V_O defect in the interface region of a-Al2O3 on a-InGaZn4O7, a-InGaZn4O7 side, 6.4 Å from interface 1, local coordination 1 Ga + 1 In + 2 Zn; TASK (remark: one site in one model; a metastable level in HSE06; the same calculation in HSE06 missed its lab check); trap energy ET − EV for the +1/0 transition, with respect to the a-InGaZn4O7 valence band: 1.10 eV
V_O defect in the interface region of a-HfO2 on a-InGaZn4O7, z = 2.9 Å into a-InGaZn4O7 (z = 0 at interface 2), bonding neighbors: 1 Ga, 3 Zn; hybrid DFT (HSE06) (remark: one site in one model; one charge is only metastable; the glass itself may hold the carrier; a lower structure may be missing; this method missed its lab check); trap energy ET − EV for the +2/+1 transition, with respect to the a-InGaZn4O7 valence band: 3.23 eV; (+2/+1) charge transition level below the CBM of amorphous InGaZn4O7: -0.76 eV; trap energy ET − EV for the +2/+1 transition, with respect to the a-HfO2 valence band: 3.26 eV; (+2/+1) charge transition level below the CBM of amorphous HfO2: 2.29 eV; trap energy ET − EV for the +2/0 transition, with respect to the a-InGaZn4O7 valence band: 3.01 eV; (+2/0) charge transition level below the CBM of amorphous InGaZn4O7: -0.53 eV